The (Se(P) + P(In)) complex in zinc blende InP (global-minimum configuration found for each charge state) was studied in HSE06 (remark: the pair may not be bound), where its change in formation energy at a hydrostatic volume change of -1.5% (charge +2, Fermi level at the valence band top) equals 0 meV, its change in formation energy at a hydrostatic volume change of +1.5% (charge +2, Fermi level at the valence band top) equals -3 meV, its change in formation energy at -2% biaxial strain in the (001) plane in the most favourable orientation (charge +2, Fermi level at the valence band top) equals 130 meV, its change in formation energy at +2% biaxial strain in the (001) plane in the most favourable orientation (charge +2, Fermi level at the valence band top) equals 232 meV, its change in formation energy at -1% strain under uniaxial stress along [110] in the most favourable orientation (charge +2, Fermi level at the valence band top) equals 64 meV and its change in formation energy at +1% strain under uniaxial stress along [110] in the most favourable orientation (charge +2, Fermi level at the valence band top) equals 23 meV.